First-principles data

DFT-r2SCAN run on Y₂CoAs in Amm2 finished: mean net atomic charge of Y from Bader analysis = 1.56 e, mean net atomic charge of Co from Bader analysis = -1.36 e, mean net atomic charge of As from Bader analysis = -1.77 e
r2SCAN+rVV10 run on Ga₂SbOCl₇ in P2₁/m finished: mean net atomic charge of Ga from Bader analysis = 1.73 e, mean net atomic charge of Sb from Bader analysis = 1.79 e, mean net atomic charge of O from Bader analysis = -1.30 e, mean net atomic charge of Cl from Bader analysis = -0.56 e